{"formula": "monoclinic VO₂F", "sg": "P2₁/c", "case": "(1 1 0) surface", "xc": "r²SCAN+rVV10", "γ_surf [J/m2]": 0.3}
{"formula": "tetragonal Ga₄Co₃Mg₉O₉", "sg": "P4/mmm", "case": "(0 0 1) surface", "xc": "r²SCAN", "γ_surf [J/m2]": 0.5}
{"formula": "Be2Si2SbAs3", "sg": "P1", "case": "interstitial H", "xc": "the study of a defect (r²SCAN, against HSE06's band edges)", "ΔHf of the defect at EF = E_VBM + Eg/2 in its most favorable growth limit [eV]": 1.87}
{"formula": "V2Se9", "sg": "C2/c", "xc": "r²SCAN+rVV10", "bulk modulus K [GPa]": 20}
{"formula": "As2Te2S", "sg": "R-3m", "xc": "HSE06", "calculated min. direct gap [eV]": 0.95}
{"formula": "orthorhombic Ga₈Pd₃Tm₃", "sg": "Immm", "case": "(1 1 2) surface", "xc": "r²SCAN", "WF [eV]": 4.0}
{"formula": "Zn4Mn3Ti3O16", "sg": "R32", "xc": "HSE06", "magnetization M [μ_B/atom]": 0.0}
{"formula": "Ge5V6O25", "sg": "R-3", "xc": "r²SCAN", "mass per unit volume [g/cm^3]": 3.16, "signed distance to the hull of all other phases (positive above) [meV per atom]": 37, "cohesive energy (E_coh) [eV atom⁻¹]": 5.46}
{"formula": "hexagonal Th₂Y", "sg": "P6/mmm", "xc": "r²SCAN", "magnetization M [μ_B/atom]": 0.0}
{"formula": "chalcopyrite CuBS₂", "case": "(1 1 0) surface", "xc": "r²SCAN", "valence band maximum below the vacuum level [eV]": 5.5}
{"formula": "K2PtSb2", "sg": "Cmcm", "xc": "r²SCAN+rVV10", "magnetization M [μ_B/atom]": 0.0}
{"formula": "trigonal WTaCsN₄", "sg": "P31m", "xc": "r²SCAN+rVV10", "mass per unit volume [g/cm^3]": 6.59, "cohesive energy (E_coh) [eV atom⁻¹]": 6.10}
{"formula": "tetragonal Ga₂FeS₄", "sg": "I-4", "xc": "HSE06", "calculated energy gap [eV]": 3.0}
{"formula": "monoclinic PtSO₄", "sg": "C2/c", "xc": "r²SCAN", "magnetization M [μ_B/atom]": 0.0}
{"formula": "monoclinic ScBe₃Zn₃Mg₆LiS₁₄", "sg": "Pm", "xc": "r²SCAN", "atomic volume [Å³ per atom]": 17}
{"formula": "tetragonal Cs₅Ge₃", "sg": "P-4b2", "xc": "r²SCAN", "remark": "the magnetic order is undecided", "magnetization M [μ_B/atom]": 0.0}
{"formula": "Y2AlCrO6", "sg": "P21/c", "xc": "r²SCAN+U", "mass per unit volume [g/cm^3]": 5.53, "signed distance to the hull of all other phases (positive above) [meV per atom]": 3}
{"formula": "Sc6WN8", "sg": "Fm-3m", "xc": "LDA", "mass per unit volume [g/cm^3]": 5.53, "signed distance to the hull of all other phases (positive above) [meV per atom]": 57}
{"formula": "monoclinic OsCeSr₂O₆", "sg": "P2₁/c", "xc": "HSE06", "calculated energy gap [eV]": 1.2}
{"formula": "Sc2MnB6", "sg": "Pbam", "xc": "r²SCAN", "atomic volume [Å³ per atom]": 9}
{"formula": "tetragonal BeZn₂MgTe₄", "sg": "I-4", "xc": "r²SCAN+rVV10", "mass per unit volume [g/cm^3]": 5.03, "signed distance to the hull of all other phases (positive above) [meV per atom]": 28, "cohesive energy (E_coh) [eV atom⁻¹]": 3.00}
{"formula": "tetragonal W₂Ta", "sg": "I4/mmm", "xc": "GGA-PBEsol", "modulus of elasticity in shear [GPa]": 133, "elastic modulus [GPa]": 345}
{"formula": "rhombohedral MgGeWN₄", "sg": "R3", "xc": "HSE06", "calculated energy gap [eV]": 3.7}
{"formula": "tetragonal InMo₈Na", "sg": "P4/nmm", "xc": "r²SCAN+rVV10", "magnetization M [μ_B/atom]": 0.0}